| Compound | Case | Functional | Remark | Result |
|---|---|---|---|---|
| β-Si3N4(0001) with 6.0 NH2 and 6.0 NH per nm² and a NH2-for-F exchange density of 4.0 nm⁻² | one impact of a neutral 25 eV Ar atom, θi = 0°, aimed at a spot 0.1 Å from the highest-lying Si atom, trajectory line 0.54 Å from H lying 0.8 Å above the top and 0.95 Å from N lying at the top, T = 0 K, depth counted down from the host's highest atom, negative above it | r2SCAN molecular dynamics | one trajectory, not a mean | projectile–nearest-atom separation at 1.2 fs 2.97 angstrom; projectile–nearest-atom separation at 7.1 fs 2.34 angstrom; projectile–nearest-atom separation at 13 fs 1.76 angstrom; projectile–nearest-atom separation at 19.1 fs 1.48 angstrom; projectile–nearest-atom separation at 26.2 fs 1.94 angstrom; projectile–nearest-atom separation at 34.8 fs 2.16 angstrom |
| thermal ALD of Ir on Ir(100) using Ir(C2H4)2(acac) and H2 | doses: 10 Pa for 2 s then 100 Pa for 10 s, with 5 s purges, acac: acetylacetonate | a mean-field microkinetic model on optB88-vdW//rev-vdW-DF2 (worse than guessing on published processes) | this model missed its lab check; depends on steps whose barriers are unknown; the precursor already loosens a ligand as it lands; the model has no sink for the precursor's carbon, so any that stays limits growth | onset temperature of the ALD window in a scan from 50 to 400 °C 200 °C |